Q: What does PBEsol give for the (100) facet of Bi2 Pt1 (#139) (6.8 Å film)?
A: The surface energy is 0.7 J/m2.

Task: estimate the r2SCAN result for the (11-20) surface of HfTaN2 (P-6m2) (6.0 Å film).
Answer: work function 4.1 eV

Q: What does revPBE give for GaAlN2 (P3m1) (remark: doubtful: it includes the strain energy of another functional's geometry)?
A: The energy of formation is -0.9 eV/atom.

Task: estimate the LDA result for ordered Ge0.25Si0.75 (#160).
Answer: calculated band gap 0.4 eV

Task: estimate the PBEsol result for a neutral vacant Sc site in Al2 Ga1 O6 Sc1 (#146) (40-atom cell).
Answer: net spin moment of the cell 3 μB and largest spin moment on one atom 0.379 μB

Task: estimate the SevenNet-0 (machine-learned potential) result for Na5CuSb2 (R-3m).
Answer: elastic constant C44 0.35 GPa, highest zone-centre vibration of the computed cell 244.6 cm⁻¹ and Poisson's ratio (Hill average) 0.424

Task: estimate the PBEsol result for the (11-20) facet of Al1 N2 Y1 (#166) (4.8 Å film).
Answer: electron affinity 2.9 eV

Task: estimate the rev-vdW-DF2 result for a sheet of GeBiSbTe4 (R3m) (2 layers).
Answer: mean distance to the nearest neighbour 3.007 Å, height between the outermost atoms 25.13 Å and mean spacing of the layers 13.95 Å

Q: What does rSCAN give for In2ScSbSe3Te3 (Imm2) (remark: doubtful: it includes the strain energy of another functional's geometry)?
A: The energy of mixing from In2Sb2Se3Te3 and In2Sc2Se3Te3 in the Imm2 structure is 19.37 meV/atom.

Task: estimate the PET-OMAD-S (machine-learned potential) result for Cl9 Cs3 Pb2 Sr1 (#164) (remark: doubtful: the cell and its end members may not have kept one structure).
Answer: energy of mixing from CsPbCl3 and CsSrCl3 in the Pm-3m structure 6.358 meV/atom

Task: estimate the PBEsol result for the (010) facet of Cd1 Na1 Sb1 (#62) (4.7 Å film).
Answer: electron affinity 3.2 eV

Task: estimate the HSE06 result for Bi3 Sb1 Se3 Te3 (#8).
Answer: calculated band gap 0.5 eV